r²SCAN gives NbCoNiB2 [I-4m2] a net magnetic moment of 0.00 μB/atom.
r2SCAN+rVV10 predicts that Rb2CePd3S6 [Fmmm] has a mean electron effective mass of 12.00 m_e.